HSE06 gives the lanthanum–aluminum complex (La_{Hf}–Al_{Zr}) in ordered Hf0.5Zr0.5O2 (Pc, #7) (polar orthorhombic phase, Hf and Zr in alternate (001) planes, charge -1, spin 1/2, about C1 symmetry, nucleus: O with 2 Hf at 2.04 to 2.14 Å and 1 Zr at 2.16 Å, 4.6 Å from the atom with the most spin) (remark: this charge is never the stable one) a principal ¹⁷O hyperfine value (smallest in size) of -0.06 MHz, a principal ¹⁷O hyperfine value (middle in size) of 0.11 MHz, a principal ¹⁷O hyperfine value (largest in size) of -14.1 MHz and a core-polarization part of the isotropic ¹⁷O hyperfine coupling of 3.84 MHz. HSE06 gives a nickel dopant on a zirconium site in monoclinic zirconium oxide (P21/c, #14) (charge -2, spin 1, about C1 symmetry, nucleus: O with 3 Zr at 2.11 to 2.22 Å and 1 Ni at 2.31 Å, 2.31 Å from the atom with the most spin) a principal ¹⁷O hyperfine value (smallest in size) of -8.26 MHz, a principal ¹⁷O hyperfine value (middle in size) of -8.29 MHz, a principal ¹⁷O hyperfine value (largest in size) of -15.5 MHz and a core-polarization part of the isotropic ¹⁷O hyperfine coupling of 1.29 MHz. HSE06 predicts that the oxygen–beryllium complex (O_{C}–Be_{C}) in cubic diamond (carbon) (charge -1, spin 1/2, about Cs symmetry, nucleus: O with 2 C at 1.45 Å and 1 Be at 1.62 Å, part of the defect, 2.07 Å from the atom with the most spin) has a principal ¹⁷O hyperfine value (smallest in size) of -159 MHz, a principal ¹⁷O hyperfine value (middle in size) of -159 MHz, a principal ¹⁷O hyperfine value (largest in size) of -202 MHz and a core-polarization part of the isotropic ¹⁷O hyperfine coupling of 9.19 MHz. HSE06 predicts that a vanadium dopant on a titanium site in tetragonal strontium titanium oxide (I4/mcm, #140) (charge -1, spin 1, about C1 symmetry, nucleus: O with 1 Ti at 1.84 Å, 1 V at 2.03 Å and 2 Sr at 2.67 to 2.69 Å, 2.03 Å from the atom with the most spin) (remark: some of the distortion may be the host's own) has a principal ¹⁷O hyperfine value (smallest in size) of 3.63 MHz, a principal ¹⁷O hyperfine value (middle in size) of 3.88 MHz, a principal ¹⁷O hyperfine value (largest in size) of 4.83 MHz and a core-polarization part of the isotropic ¹⁷O hyperfine coupling of -0.07 MHz.